r2SCAN meta-GGA predicts that a neutral Pd vacancy (site 3 of 3) in Ca6Pd5Ag (Cmmm) (36-atom cell, from the pure elements) has an E_form of 1.2 eV.
optB88-vdW predicts that a two-dimensional (2D) nanosheet of PtSnSe4 (C2/m) (1-layer-thick film) has a cleaving energy of 0.4 J/m2.
r2SCAN+D3(BJ) predicts that Bi_Sb (site 2 of 2) in AuSb4Te7 (P-3m1) (site fraction 1/12) has a lattice constant a of 4.260 Å, a c-axis lattice parameter of 23.72 Å, an avg. dopant–NN distance (6 neighbors) of 3.136 Å and a relative change in volume per atom of 0.572 %.
mBEEF predicts that TiZr2HfN2 (Amm2) (remark: doubtful: it includes the strain energy of another functional's geometry) has an E_form of -1.3 eV atom⁻¹.
SevenNet-l3i5 (machine-learned potential) gives Al_Si (site 1 of 2) in keatite (silicon(IV) oxide) (P43212) (site fraction 1/12) a substitutional energy of 2.0 eV.
HSE06 hybrid DFT gives the Cu2YLaO4 (11-20) surface (P-3m1) (d_slab = 5.5 Å) an E_surf of 0.9 J/m2.
MACE-MPA-0 (machine-learned potential) predicts that ZnCuOS (P3m1) has a bulk modulus of 72 GPa.
HISS+SOC gives the (010) surface of Au3Sb2 (Pbam) (4.2 Å film) (remark: doubtful) an electron work function of 4.9 eV.
DFT (PBEsol) gives the BiLuO3 (11-20) surface (R3c) (d_slab = 8.8 Å) an E_surf of 1.1 J/m2.
DFT (PBEsol) gives Zn3AuNi (P21/m) a density of electronic states g(E) within roughly 0.2 eV on either side of the Fermi level of 0.296 states/eV per atom, a G_VRH of 34.93 GPa, an E_VRH of 96.72 GPa, a ν_VRH of 0.385, a polycrystalline longitudinal sound velocity of 4.098 km s⁻¹ and a polycrystalline shear wave velocity of 1.775 km s⁻¹.
HSE06 hybrid DFT gives uranium dialuminide (UAl2) (Fd-3m) (remark: doubtful: the cells may be in different spin or electronic states, so their differences needn't come from the stated change) a density of electronic states g(E) within roughly 0.4 eV on either side of the Fermi level of 0.460 states/eV per atom, a DOS spin polarization near EF of 10.07 % and a maximum site-projected spin moment of 2.525 μ_B.
DFT-LDA predicts that In_Si in Fe6CSi2 (P-62m) (site fraction 1/6) has a density of electronic states g(E) within roughly 0.4 eV on either side of the Fermi level of 0.709 states/eV per atom, a DOS spin polarization near EF of -61.18 %, a total spin moment ms of the cell of 36.85 μ_B and a maximum site-projected spin moment of 2.352 μ_B.